crystal & space group & system & functional & remark & result \\
\hline
Ba2AuSi & R3m & - & PBEsol & - & elastic constant C13 5.52 GPa; elastic constant C33 27.69 GPa; elastic constant C44 1.74 GPa; Drude plasma energy (mean over directions) 2.607 eV; Drude plasma energy (in the basal plane) 2.912 eV; Drude plasma energy (along c) 1.853 eV \\
ZrGeO4 & Cmmm & +1.6% biaxial strain in the (010) plane & HSE06 & - & longest distance from Ge to its first shell of neighbours 1.969 Å; strain normal to the (010) plane -0.313 % \\
Ti-Au-Al compound Ti3AuAl2 & P4/mmm & - & HSE12 & without LO-TO splitting & top optical phonon 315 cm⁻¹ \\
Fe2Sb2O7 & C2/m & - & LDA+SOC & not the ground state & net moment 0.74 μB per atom \\